First-principles data

| crystal | space group | case | theory | remark | result |
|---|---|---|---|---|---|
| CsZnInAs2 | Pnma | wavelength: 940, thickness: 600, diameter: 5, bias: 1.2, gap: HSE06, bands: hse06 | AMSET (on HSE06's bands) | - | electron mobility in the photodiode 1707.5 cm²/(V s); hole mobility in the photodiode 148.3 cm²/(V s) |
| Cr2AlSi3 | P4mm, #99 | - | DFT-r2SCAN | the magnetic order is undecided | magnetization M 0.17 μB per atom |